First-principles data

LAK on r2SCAN geometries predicts that an In atom (neighbours O at 2.14, 2.16, 2.31 and 2.43 Å; nearest metal Zn at 3.01 Å; 2.47 Å from the defect) with the most spin in its sphere at an O vacancy holding one H (charge 0; as H on metal; the missing O was bonded to 1 In, 1 Ga and 1 Zn; nearest metals Ga at 1.8 Å, Zn at 2.1 Å, In at 2.5 Å, Zn at 2.7 Å and Zn at 3.2 Å) in amorphous InGaZnO<sub>4</sub> (remark: a learned potential made the glass; it may ionize in a larger cell; this form is never the stable one in HSE06) has a s-orbital spin population in the atom's PAW sphere of 0.192 electrons, a n<sub>p</sub>↑ − n<sub>p</sub>↓ within the atomic PAW sphere of 0.062 electrons and an on-site d spin population (PAW sphere) of 0.001 electrons.